Calculations on an H atom (of a hydroxyl; nearest O at 0.970 and 2.15 Å; its O has Zn at 2.13 Å (which has 5 O), In at 2.21 Å (5 O), In at 2.49 Å (6 O)) at interstitial H (charge +1; as a hydroxyl; nearest metals Zn at 2.4 Å, Zn at 2.5 Å, In at 2.6 Å, In at 2.8 Å and Ga at 3.3 Å) in a-InGaZnO4 (cooling rate 3 K/ps) with LAK on r²SCAN geometries (remark: such values missed their lab check, which had only other elements; a learned potential made the glass) yield a C_Q(²H) of 0.291 MHz and an asymmetry parameter η of the electric field gradient tensor of 0.02.